{"formula": "magnesium copper silver iodide MgCuAgI4", "sg": "I-4", "xc": "PBEsol+U", "remark": "doubtful: it includes the strain energy of another functional's geometry", "energy of mixing from MgCu2I4 and MgAg2I4 in the I-42m structure [meV/atom]": -0.911}